[r²SCAN+rVV10] α-cristobalite SiO2(101) with 4.9 single silanols per nm², after adsorbing 3.7 HF per nm², 1.63 nm² cell: number of broken back bonds per cell = 0.0
[r²SCAN+rVV10] clean Mo(100) surface after uptake of 7.6 S atoms/nm², 0.79 nm² surface cell (remark: r2SCAN+rVV10's magnetism here may be an artefact): number of broken back bonds per cell = 0.0
[r²SCAN+rVV10] hydroxylated monoclinic HfO2(001), with 7.6 bridging OH per nm², after adsorbing 7.6 HF per nm², 1.05 nm² cell (remark: a rebuilt layer, which a real surface needn't reach): number of broken back bonds per cell = 4
[r²SCAN+rVV10] originally adsorbate-free (111) facet of bixbyite Y2O3 after an uptake of 3.1 HCl per nm², 1.94 nm² surface cell (remark: a rebuilt layer, which a real surface needn't reach): number of broken back bonds per cell = 2
[r²SCAN+rVV10] rearranged bare β-Ga2O3(010) after HF adsorption to a coverage of 0.7 nm⁻², 1.37 nm² surface cell (remark: a rebuilt layer, which a real surface needn't reach): number of broken back bonds per cell = 2
[r²SCAN+rVV10] H/diamond(100), coverage 2.0 H nm⁻², adsorbed on the clean 2×1 reconstruction with symmetric dimers, 1.01 nm² surface cell (remark: r2SCAN+rVV10's magnetism here may be an artefact): number of broken back bonds per cell = 0.0
[r²SCAN+rVV10] clean W(110) surface after uptake of 7.1 Cl atoms/nm², 0.85 nm² surface cell: number of broken back bonds per cell = 0.0
[r²SCAN+rVV10] MgO(111) pre-hydroxylated to 13.1 bridging OH/nm², with 9.8 OH/nm² subsequently displaced by Cl, 0.92 nm² surface cell (remark: a rebuilt layer, which a real surface needn't reach; this coverage is unstable against its neighbours, or a lower structure was missed): number of broken back bonds per cell = 6
[r²SCAN+rVV10] fluorine-covered rutile SnO2(110) carrying 4.7 terminally bound and 4.7 bridge-bonded F per nm², onto which 4.7 HF per nm² have been adsorbed, 1.29 nm² surface cell (remark: a rebuilt layer, which a real surface needn't reach; sensitive to the slab's thickness): number of broken back bonds per cell = 7
[r²SCAN+rVV10] initially bare TiN(100), after adsorbing 11.2 H per nm², 0.71 nm² cell (remark: a rebuilt layer, which a real surface needn't reach): number of broken back bonds per cell = 7
[r²SCAN+rVV10] hydroxylated anatase TiO2(001) with 4.7 singly coordinated OH per nm², after adsorbing 1.6 HCl per nm², 1.28 nm² surface cell: number of broken back bonds per cell = 0.0
[r²SCAN+rVV10] GaN(10-10) from a bare start, with 3.0 N per nm² substituted, each by 3 Cl, 0.99 nm² surface cell (remark: a rebuilt layer, which a real surface needn't reach): number of broken back bonds per cell = 2
[r²SCAN+rVV10] hydroxylated monoclinic ZrO2 (-111) surface with 4.5 bridging OH/nm², after uptake of 0.8 HF/nm², 1.33 nm² surface cell (remark: a rebuilt layer, which a real surface needn't reach): number of broken back bonds per cell = 1
[r²SCAN+rVV10] Si0.5Ge0.5(100)-(2×1), with one H on each dimer atom, after adsorbing 4.9 HF per nm², 1.23 nm² cell (remark: a rebuilt layer, which a real surface needn't reach; one random arrangement of the alloy): number of broken back bonds per cell = 8
[r²SCAN+rVV10] reconstructed hydroxylated hexagonal La2O3(0001) with OH groups after adsorption of 1.7 HCl/nm², 1.20 nm² surface cell (remark: a rebuilt layer, which a real surface needn't reach): number of broken back bonds per cell = 6
[r²SCAN+rVV10] originally adsorbate-free bixbyite In2O3(111) following oxygen-to-chlorine exchange (5.1 O removed per nm², 2 Cl added per O removed), 1.78 nm² surface cell (remark: a rebuilt layer, which a real surface needn't reach): number of broken back bonds per cell = 3
[r²SCAN+rVV10] initially bare amorphous Al2O3, after adsorbing 9.9 HF per nm², 1.11 nm² cell (remark: a rebuilt layer, which a real surface needn't reach; one patch of a glass that a learned potential made; the slab may be too thin): number of broken back bonds per cell = 12
[r²SCAN+rVV10] dimer-reconstructed Si(100)-(2×1) surface, each dimer atom capped by one H, after uptake of 0.8 HF nm⁻², 1.18 nm² surface cell (remark: a rebuilt layer, which a real surface needn't reach): number of broken back bonds per cell = 1
[r²SCAN+rVV10] clean Cu(111) surface after uptake of 13.7 I atoms/nm², 0.66 nm² surface cell (remark: a rebuilt layer, which a real surface needn't reach; r2SCAN+rVV10's magnetism here may be an artefact): number of broken back bonds per cell = 23
[r²SCAN+rVV10] originally bare cubic-phase TaN(100) in which 5.2 N per nm² were replaced by 3 Cl apiece, 0.77 nm² surface cell (remark: a rebuilt layer, which a real surface needn't reach; r2SCAN+rVV10's magnetism here may be an artefact; the slab may be too thin; the starting surface has a lower form): number of broken back bonds per cell = 12
[r²SCAN+rVV10] HF/β-Si3N4(0001) (adsorbed amount 4.0 nm⁻², surface groups before adsorption: 6.0 F/nm² and 6.0 NH/nm²), 1.50 nm² surface cell (remark: a rebuilt layer, which a real surface needn't reach): number of broken back bonds per cell = 6
[r²SCAN+rVV10] NiAl (110) surface, bare before adsorption, with 1.1 × 10¹⁴ O atoms/cm² adsorbed, 0.92 nm² surface cell: number of broken back bonds per cell = 0.0
[r²SCAN+rVV10] initially bare RuAl(110), after adsorbing 12.0 I per nm², 1.00 nm² cell (remark: a rebuilt layer, which a real surface needn't reach; r2SCAN+rVV10's magnetism here may be an artefact): number of broken back bonds per cell = 11
[r²SCAN+rVV10] (0001) surface of 4H-polytype SiC after Cl displaces 6.1 OH per nm² from an adlayer of one OH on each top Si, 0.98 nm² surface cell (remark: on the hexagonally stacked one of this polytype's two terraces; the starting surface has a lower form): number of broken back bonds per cell = 0.0